DFT results

crystal	space group	case	functional	remark	result
monoclinic ZrO2	P21/c	Re on Zr's site, net spin 0 μB at charge +3 and 1 μB at charge +2	r2SCAN	the host also self-traps holes; such barriers missed their lab check, and real ones can be far lower	classical hole capture barrier at charge +2 from the configuration coordinate diagram 0.01 eV; Marcus barrier height for hole trapping at the defect with charge +2 0.01 eV
monoclinic Ga2O3	-	carbon-for-oxygen substitution, 3-fold Ga-coordinated O site, mean distance 1.87 Å, total magnetic moment 0 μB for q = 0 and 1 μB for q = -1	DD-r²SCAN	one vibration describes it poorly; from an extrapolated curve; such barriers missed their lab check, and real ones can be far lower	ΔE_b for electron capture, q = 0 (classical, from potential energy curves along the configuration coordinate) 0.35 eV
diamond-cubic Ge	Fd-3m, No. 227	mercury on a lattice site, overall spin moment 1 μB when the defect charge is -1, 0 μB when it is -2	HISS	from an extrapolated curve; such barriers missed their lab check, and real ones can be far lower	classical hole capture barrier at charge -2 from the configuration coordinate diagram 0.64 eV
alpha-quartz O2Si	P3221, No. 154	oxygen interstitial, spin magnetic moments of 1 and 0 μB in charge states -1 and -2, respectively, metastable in charge state -2	HISS	such barriers missed their lab check, and real ones can be far lower	ΔE_b for electron capture, q = -1 (classical, from potential energy curves along the configuration coordinate) 0.22 eV; electron capture barrier from Marcus theory (initial charge state -1) 0.25 eV; Marcus barrier height for hole trapping at the defect with charge -2 1.21 eV
beta-N4Si3	-	osmium-for-silicon substitution, spin magnetic moments of 1 and 0 μB in charge states -1 and -2, respectively, metastable in charge state -2	HSE06	one charge is never the lowest (negative U); a lower electronic state was found; such barriers missed their lab check, and real ones can be far lower	ΔE_b for electron capture, q = -1 (classical, from potential energy curves along the configuration coordinate) 0.07 eV; electron capture barrier from Marcus theory (initial charge state -1) 0.06 eV
wurtzite GaN	-	zinc-for-gallium substitution, overall spin moment 1 μB when the defect charge is 0, 0 μB when it is -1	HSE06	from an extrapolated curve; such barriers missed their lab check, and real ones can be far lower	classical hole capture barrier at charge -1 from the configuration coordinate diagram 0.00 eV; Marcus barrier height for hole trapping at the defect with charge -1 0.00 eV
m-HfO2	-	technetium-for-hafnium substitution, overall spin moment 1 μB when the defect charge is -4, 0 μB when it is -5	DD-r²SCAN	one charge is never the lowest (negative U); such barriers missed their lab check, and real ones can be far lower	ΔE_b for electron capture, q = -4 (classical, from potential energy curves along the configuration coordinate) 0.00 eV; electron capture barrier from Marcus theory (initial charge state -4) 0.00 eV
4H-SiC	P63mc	W on Si's site, on the quasi-cubic site of Si, net spin 1 μB at charge +1 and 2 μB at charge 0	r2SCAN	from an extrapolated curve; such barriers missed their lab check, and real ones can be far lower	classical hole capture barrier at charge 0 from the configuration coordinate diagram 0.84 eV